crystal & space group & functional & heat of formation [eV/atom] \\
\hline
Al4Te2SeS & P3m1 & vdW-DF-C09 & -0.56 \\
ZrGeO4 & P-4m2 & PBEsol & -2.40 \\